At the LAK on r2SCAN geometries level, a Ga atom (bonded to 4 O; 3.18 Å from the defect) at an O vacancy holding one H (charge +1; as H on metal; the missing O was bonded to 1 In and 3 Ga; nearest metals Ga at 1.9 Å, Ga at 2.1 Å, Ga at 2.5 Å, In at 2.5 Å and Ga at 3.2 Å) in amorphous mixed oxide of indium, gallium and zinc in the atomic proportions 1:4:1 (remark: such values missed their lab check; a learned potential made the glass) shows a quadrupole coupling C_Q of ⁷¹Ga of 15.8 MHz.
At the HSE06 on r2SCAN geometries level, a Ga atom (neighbours O at 1.85, 1.92 and 1.96 Å; H at 1.54 Å; nearest metal Ga at 2.91 Å; 1.54 Å from the defect) at interstitial H (charge -1; as H on metal; nearest metals Ga at 1.5 Å, Zn at 2.8 Å, Zn at 2.9 Å, Ga at 3.1 Å and Ga at 3.2 Å) in amorphous ternary oxide containing gallium and zinc in a mole ratio of 1 to 1 (remark: such values missed their lab check; a learned potential made the glass; usually not the lowest form at this charge) shows a quadrupole coupling C_Q of ⁷¹Ga of -39.2 MHz and a field-gradient asymmetry η of 0.35.
At the LAK on r2SCAN geometries level, a Ga atom (with a share of the trapped electrons; neighbours O at 1.85, 1.89 and 1.91 Å; nearest metal Ga at 2.39 Å; 1.63 Å from the defect) at an O vacancy holding one H (charge -1; as H on metal; the missing O was bonded to 1 In and 2 Ga; nearest metals Ga at 1.4 Å, Ga at 1.6 Å, In at 2.4 Å, Ga at 2.9 Å and Ga at 3.4 Å) in amorphous In-Ga oxide (In:Ga = 1:5) (remark: such values missed their lab check; a learned potential made the glass; metals trap two of the electrons, and in HSE06 such forms are almost never as stable as charge +1) shows a quadrupole coupling C_Q of ⁷¹Ga of -20.4 MHz and a field-gradient asymmetry η of 0.82.
According to HSE06 on r2SCAN geometries, a Ga atom (with a share of the trapped electrons; neighbours O at 1.89, 1.93 and 1.95 Å; nearest metal In at 2.71 Å; 1.59 Å from the defect) at an O vacancy (charge 0; the missing O was bonded to 1 In and 2 Ga; nearest metals Ga at 1.6 Å, In at 1.7 Å, Ga at 1.9 Å, Ga at 3.0 Å and Ga at 3.4 Å) in amorphous ternary oxide containing indium and gallium in a mole ratio of 1 to 2 (remark: such values missed their lab check; a learned potential made the glass) has a quadrupole coupling C_Q of ⁷¹Ga of 15.3 MHz and a field-gradient asymmetry η of 0.26.